Simulation summary

RPBE//rev-vdW-DF2 predicts that the reaction MoO2(acac)2* → MoO(acac)2* + O* on Mo(110) precovered with 24.0 B per nm² (1.75 nm² cell, acac: acetylacetonate) (remark: the barrier may be too high, as the path starts above the reactants' lowest state; the search may have missed a lower arrangement of the layer) has an apparent activation barrier, referenced to the gas-phase reactant of 0.31 eV.
rev-vdW-DF2 predicts that the dissociation of adsorbed CH₃OH into adsorbed CH₃O and H on F-precovered Ir(211) (12.8 F atoms per nm²) (surface cell area 1.09 nm²) (remark: this method missed its lab check on clean surfaces' barriers; the barrier may be far too high, as the path may not begin at the reactant's lowest pose; any barrier to entering the layer is left out) has an apparent activation barrier, referenced to the gas-phase reactant of 0.18 eV.